VO2F (C2/m); r2SCAN+U, of the electrons alone, at long wavelengths; double refraction: 0.772; refr. index: 2.061